Computed values

When a (11$\bar{2}$3)-oriented surface of rhombohedral Mg$_{2}$Ni$_{3}$Pt (No. 166) is calculated with r2SCAN meta-GGA, the vacuum work function is 4.24 eV.

We ran r2SCAN meta-GGA on a (001)-oriented surface of tetragonal ScIr$_{5}$As (No. 123) and found that its vacuum work function is 5.20 eV.

We ran DFT (PBEsol) on a (20$\bar{1}$)-oriented surface of monoclinic TiAl$_{2}$ (No. 12) and found that its vacuum work function is 4.31 eV.

We ran r2SCAN meta-GGA on a (0001)-oriented surface of rhombohedral InTi$_{4}$S$_{8}$ (No. 166) and found that its vacuum work function is 4.58 eV.

When the (131) surface of LaCeNiCu2 (Cmcm) is calculated with DFT (PBEsol), the vacuum work function is 3.24 eV.

When a (110)-oriented surface of orthorhombic Cr$_{2}$VMo$_{2}$O$_{12}$ (No. 60) is calculated with r2SCAN meta-GGA, the vacuum work function is 7.30 eV.

When a (110)-oriented surface of tetragonal NiAuGa (No. 99) (no spin) is calculated with r2SCAN+rVV10, the vacuum work function is 4.89 eV.

When a (211)-oriented surface of tetragonal LaCo$_{2}$P$_{4}$ (No. 139) (no spin) is calculated with DFT (PBEsol), the vacuum work function is 4.27 eV.

We ran r2SCAN meta-GGA on a (100)-oriented surface of orthorhombic Sr$_{4}$NiOsO$_{8}$ (No. 65) and found that its vacuum work function is 4.08 eV.

We ran optB86b-vdW on a (0001)-oriented surface of rhombohedral LiNb$_{2}$S$_{4}$ (No. 166) and found that its vacuum work function is 6.06 eV.

When the (001) surface of CsRu2Si2 (I4/mmm) is calculated with r2SCAN meta-GGA, the vacuum work function is 0.97 eV.

When a (110)-oriented surface of CsCl-type MgTl is calculated with r2SCAN meta-GGA, the vacuum work function is 3.81 eV.